Calculated properties

Q: What does DFT-r2SCAN give for the NiZr–a-SiO2 interface (remark: a learned potential made the glass)?
A: The work per unit area to separate the interface without relaxation is 2.058 J/m2.

Q: What does DFT-r2SCAN give for CuMnGaSe3 in Cm?
A: The lowest magnon propagation speed is 1.5 km/s.

Q: What does r2SCAN + spin-orbit coupling give for FeN2Se2 in C2/m, No. 12?
A: The magnetocrystalline anisotropy field μ₀H_A is 4.6 T and the upper bound on (BH)_max is 9 kJ/m³.

Q: What does r2SCAN + spin-orbit coupling give for Fe2As (iron arsenide) in P4/nmm, No. 129?
A: The anisotropy constant K is -1.13 MJ/m³ and the magnetocrystalline energy is -0.15 meV per magnetic atom.

Q: What does DFT-r2SCAN give for Ca2TaPt3Ge4 (calcium tantalum platinum germanide) in P-4m2, No. 115?
A: The Ta quadrupolar coupling constant C_Q (absolute value) is 282 MHz and the highest Ta NQR frequency is 60.4 MHz.

Q: What does DFT-r2SCAN give for intermetallic Ca2CoIr2 in Immm, No. 71?
A: The EFG tensor eigenvalue V_zz for Ir is 17.4 ×10²¹ V/m², the EFG asymmetry (Ir) is 0.25, the Ir quadrupolar coupling constant C_Q (absolute value) is 343 MHz and the highest Ir NQR frequency is 173 MHz.

Task: estimate the DFT-r2SCAN result for Pt2AgAu in C2/m.
Answer: EFG tensor eigenvalue V_zz for Pt -6.41 ×10²¹ V/m², EFG asymmetry (Pt) 0.10, EFG tensor eigenvalue V_zz for Au 7.22 ×10²¹ V/m² and EFG asymmetry (Au) 0.51

Task: estimate the r2SCAN+U shifted to the HSE06 gap result for K2NaNiF6 in I4/mmm.
Answer: optical birefringence (λ → ∞) 0.079 and birefringence (λ = 589 nm) 0.086

Task: estimate the DFT-HSE06 result for conduction electrons in TaVO5 (tantalum vanadium oxide) in P21/c, No. 14.
Answer: peak thermoelectric power factor per relaxation time at 300 K for a thermopower magnitude of 100 μV/K or more 4.0 ×10¹⁰ W/(m K² s)

Q: What does r2SCAN + spin-orbit coupling give for NbMnRuAl in F-43m?
A: The m_orb(Mn) for M ∥ c is 0.013 μ_B and the μ_orb of Mn (spins ∥ a) is 0.017 μ_B.

Q: What does DFT-r2SCAN give for AgSO4 in P-1, No. 2 (at a temperature of 300 K)?
A: The lattice thermal conductivity is 3.6 W/(m K), the isotopically pure κ_ph is 3.6 W/(m K), the κ_ph with boundary scattering for 100 nm grains is 2.9 W/(m K), the thermal diffusivity due to phonons is 1.8 mm²/s and the heat-capacity-weighted relative anharmonic linewidth (% of phonon frequency) is 2.3.

Q: What does G0W0 from r2SCAN give for double perovskite La2MgTiO6 (at the r²SCAN equilibrium geometry)?
A: The calculated E_g^dir is 5.22 eV.

Q: What does r2SCAN+U shifted to the HSE06 gap give for CaWBO5 in C2/c?
A: The refractive index n (λ = 589 nm) is 2.23.

Task: estimate the DFT-HSE06 result for amorphous Sb16S66.4Se17.6 (remark: a learned potential made the glass; the network and its density may be an artifact of the potential).
Answer: calculated band gap (tail states excluded) 2.534 eV

Task: estimate the r2SCAN shifted to the HSE06 gap result for Li3SrCrN3 in R-3.
Answer: α_direct at λ = 589 nm 24 per μm

Q: What does DFT-r2SCAN give for Y2Mo3O12 (yttrium molybdenum oxide) in Pba2, No. 32 (at a temperature of 300 K)?
A: The frequency at 90% cumulative lattice thermal conductivity is 174 cm⁻¹.

Task: estimate the DFT-r2SCAN result for Zr6FeSi2 (zirconium iron silicide) in P-62m, No. 189.
Answer: mean-field transition temperature T_MF 280 K and θ_CW 280 K

Q: What does r2SCAN with HSE06 band edges give for sulfur substituting for nitrogen in Ba3NF3 in P21/m, No. 11 (at the chemical potentials of the host's decomposition phases) (remark: further charges may be stable)?
A: The formation energy E_f of the defect with charge +1 for a Fermi level at the top of the valence band is -0.80 eV and the formation energy E_f of the defect with charge 0 for a Fermi level at the top of the valence band is 1.47 eV.

Task: estimate the r2SCAN+rVV10 shifted to the HSE06 gap result for C26H8F2N4S4 in P-1, No. 2.
Answer: refractive index n (λ = 589 nm) 1.53

Q: What does r2SCAN + spin-orbit coupling give for intermetallic FeNiRh in I4mm, No. 107?
A: The m_orb(Fe) for M ∥ c is 0.057 μ_B, the m_orb(Rh) for M ∥ c is 0.060 μ_B, the μ_orb of Fe (spins ∥ a) is 0.052 μ_B and the μ_orb of Rh (spins ∥ a) is 0.066 μ_B.

Q: What does r2SCAN+rVV10 give for the 197Au Mössbauer effect in Ca6AuN (calcium gold nitride) in C2/m, No. 12?
A: The Au quadrupole splitting is 1.18 mm/s, the EFG tensor eigenvalue V_zz for Au is 10.6 ×10²¹ V/m² and the EFG asymmetry (Au) is 0.57.

Task: estimate the r2SCAN with HSE06 band edges result for manganese substituting for zinc in ordered ZnSe0.2S0.8 in I-4m2, No. 119 (at (0, 0, 0.2), Wyckoff 4e, for the growth condition that minimizes the defect's E_f) (remark: further charges may be stable).
Answer: defect formation energy with E_F halfway between the VBM and CBM 0.17 eV

Q: What does DFT-r2SCAN give for intermetallic FePdAu in Cmcm, No. 63?
A: The EFG tensor eigenvalue V_zz for Au is -2.72 ×10²¹ V/m², the EFG asymmetry (Au) is 0.40, the Au quadrupolar coupling constant C_Q (absolute value) is 36.0 MHz and the highest Au NQR frequency is 18.5 MHz.

Task: estimate the DFT-r2SCAN result for intermetallic Ba3Ir4Ga4 in I-43m, No. 217.
Answer: EFG tensor eigenvalue V_zz for Ir -16.5 ×10²¹ V/m² and EFG asymmetry (Ir) 0.00